Simulation summary

The point defect P_Se (next to 2 Hf and 1 Ti) in monoclinic Hf₃TiS₅Se₃ [Cm] (1-in-9 replacement) was studied in rVV10 (remark: doubtful: it relaxed to a cell whose proportions differ from the given one's by over 8%), where its computed widest gap near the Fermi level equals 0.303 eV and its computed gap between filled and empty levels equals 0.000 eV. Within hybrid DFT (HSE06), S substituting for Se (next to 1 Al and 2 In) in CuIn4AlSe8 [P-42m] (12.5% S) is found to have a computed widest gap near the Fermi level of 1.296 eV and a computed gap between filled and empty levels of 1.296 eV.